Simulation summary

At the HSE06 hybrid DFT level, ordered Zn₀.₅Cd₀.₅Se₂ (space group P2₁/c) shows a shortest Se–X distance (X in the first shell) of 2.351 Å and a maximum distance from Se to its first-shell neighbors of 2.835 Å.
At the r2SCAN+D3(BJ) level, AgSe₂O₅ (space group C2/c) shows a shortest Se–X distance (X in the first shell) of 1.675 Å and a maximum distance from Se to its first-shell neighbors of 1.831 Å.
According to r2SCAN meta-GGA, La₄SeS₃O₄ (space group Cm) has a shortest Se–X distance (X in the first shell) of 2.233 Å and a maximum distance from Se to its first-shell neighbors of 2.233 Å.
At the r2SCAN+rVV10 level, GaSbSe (space group Cm) shows a shortest Se–X distance (X in the first shell) of 2.449 Å and a maximum distance from Se to its first-shell neighbors of 2.488 Å.
At the r2SCAN+D3(BJ) level, Mo3S2Se4 (space group Cm) shows a shortest Se–X distance (X in the first shell) of 2.518 Å and a maximum distance from Se to its first-shell neighbors of 2.533 Å.
According to HSE06 hybrid DFT, Tl2Cu2ZrSe4 (space group C2/m) has a shortest Se–X distance (X in the first shell) of 2.439 Å and a maximum distance from Se to its first-shell neighbors of 2.718 Å.
According to HSE06 hybrid DFT, PbGe₃SSe₃ (space group Cm) has a shortest Se–X distance (X in the first shell) of 2.560 Å and a maximum distance from Se to its first-shell neighbors of 3.430 Å.
According to r2SCAN meta-GGA, Hg₅ZnS₄TeSe (space group Pm) has a shortest Se–X distance (X in the first shell) of 2.441 Å and a maximum distance from Se to its first-shell neighbors of 2.690 Å.
At the rVV10 level, SiMnSe₄ (space group C2/m) shows a shortest Se–X distance (X in the first shell) of 2.495 Å and a maximum distance from Se to its first-shell neighbors of 2.510 Å.
According to r2SCAN+rVV10, PbGe₃Se₆ (space group Pm) has a shortest Se–X distance (X in the first shell) of 2.456 Å and a maximum distance from Se to its first-shell neighbors of 3.542 Å.
At the r2SCAN meta-GGA level, Ge₃Se₄ (space group C2/m) shows a shortest Se–X distance (X in the first shell) of 2.590 Å and a maximum distance from Se to its first-shell neighbors of 2.839 Å.
According to r2SCAN+rVV10, ZrTiSe₃Te (space group Cm) has a shortest Se–X distance (X in the first shell) of 2.559 Å and a maximum distance from Se to its first-shell neighbors of 2.680 Å.